Calculated properties

Within r2SCAN+rVV10, the reaction Ti-O + HF → Ti-F + H-O of one molecule with one Ti-O bond in amorphous TiO2 network (for one 1.92 Å Ti–O linkage taken as typical, its target Ti having 6 bonds to O and its leaving O bridging 3 Ti at 97° and 155° to the linkage, computed before adding the molecule) (remark: a learned potential made the glass) is found to have an atoms-in-molecules (AIM) charge on the Ti undergoing attack of 2.31 e and a Bader effective charge of the departing O atom of -1.18 e.